Computed values

Compound & System & Theory & Remark & Result \\
\hline
the aqueous equilibrium [SbCl(OH)5]⁻ + Cl⁻ + H⁺ ⇌ [SbCl2(OH)4]⁻ + H2O & - & r²SCAN-D4/SMD//B3LYP-D4 with no outer waters and a literature proton hydration energy & not checked against measurements, and ωB97M-V/SMD's mean absolute error on binding constants is 8.1 log units & log K at 25 °C 7.1 \\
aqueous-phase conversion of [SnCl$_{3}$(OH)(H$_{2}$O)$_{2}$] to [SnCl$_{4}$(H$_{2}$O)$_{2}$] with uptake of Cl⁻ and H⁺ and release of H$_{2}$O & - & DLPNO-CCSD(T)/CBS//B3LYP-D4 plus ωB97M-V/SMD solvation with no outer waters and a literature proton hydration energy & not checked against measurements, and ωB97M-V/SMD's mean absolute error on binding constants is 8.1 log units & log K at 25 °C 7.9 \\
ligand substitution in aqueous medium ([TaO(OH)$_{3}$(H$_{2}$O)$_{2}$] + H⁺ + H$_{2}$PO$_{2}$⁻ ⇄ [Ta(H$_{2}$PO$_{2}$)(OH)$_{4}$(H$_{2}$O)] + H$_{2}$O) & ligand, in any protonation state: hypophosphite & PBE0-D3(BJ)/SMD//B3LYP-D4 with no outer waters and a literature proton hydration energy & not checked against measurements, and ωB97M-V/SMD's mean absolute error on binding constants is 8.1 log units & log K at 25 °C 12.5 \\
the aqueous equilibrium [WO4]²⁻ + C2H4O2 + H2O ⇌ [WO2(C2H3O2)(OH)3]²⁻ & ligand, in any protonation state: acetate & r²SCAN-D4/SMD//B3LYP-D4 with 12 explicit outer waters & not checked against measurements, and ωB97M-V/SMD's mean absolute error on binding constants is 1.8 log units & log K at 25 °C -3.1 \\
the aqueous equilibrium [Ge(OH)4] + C2H6O2 ⇌ [Ge(C2H5O2)(OH)3] + H2O & ligand, in any protonation state: ethylene glycol & ωB97M-V/SMD//B3LYP-D4 with no outer waters & not checked against measurements, and ωB97M-V/SMD's mean absolute error on binding constants is 8.1 log units & log K at 25 °C -1.6; standard free energy of reaction (ΔG°_r, 25 °C) 9.3 kJ mol⁻¹ \\
the aqueous equilibrium [MoO3(OH)]⁻ + Cl⁻ + H⁺ ⇌ [MoO3Cl]⁻ + H2O & - & ωB97M-V/C-PCM//B3LYP-D4 with no outer waters and a literature proton hydration energy & not checked against measurements, and ωB97M-V/SMD's mean absolute error on binding constants is 8.1 log units & log K at 25 °C 2.0 \\
aqueous-phase ligand substitution step [Ge(OH)$_{6}$]²⁻ + HF ⇄ [GeF(OH)$_{5}$]²⁻ + H$_{2}$O & - & PBE0-D3(BJ)/SMD//B3LYP-D4 with no outer waters & not checked against measurements, and ωB97M-V/SMD's mean absolute error on binding constants is 8.1 log units & log K at 25 °C 11.4 \\
aqueous equilibrium [MoO3(OH)]⁻ + C6H5NO2 ⇌ [MoO3(C6H4NO2)(H2O)]⁻ & ligand, in any protonation state: picolinate & LC-ωPBE-D3(BJ)/SMD//B3LYP-D4 with no outer waters & not checked against measurements, and ωB97M-V/SMD's mean absolute error on binding constants is 8.1 log units & log K at 25 °C 0.7 \\